First-principles data

Formula; System; Theory; Remark; Shortest O–O bond [angstrom]; Largest bonded O–O distance [angstrom]; Height along the surface normal, measured from the adsorbate-free slab's topmost heavy atom [angstrom]
hydroxylated (-111) surface of monoclinic HfO2 with 2.3 terminal and 2.3 bridging OH groups per nm²; "O atom (in C9H17HfN2O3; bonded to 2 O) of the adsorbed product of the step O-Hf(C5H5)(NMe2)2* + O3 → O-Hf(C5H5)(NMe2)(NMeCH2-OOOH)* (earlier: HfCp(NMe2)3 binds at O-H and loses NMe2 as HNMe2), at a coverage of 0.76/nm²"; r²SCAN+rVV10; the product may have lower forms; 1.40; 1.45; 1.7
amorphous InGaZnO4 with a surface OH density of 6.9 nm⁻²; O atom (bonded to 2 O) of intact adsorbed O3, at a coverage of 0.86/nm²; r²SCAN+rVV10; "one small patch, and a learned potential made the glass; the surface is metastable, as it has a lower form; a bond of the surface opens"; 1.37; 1.44; 1.0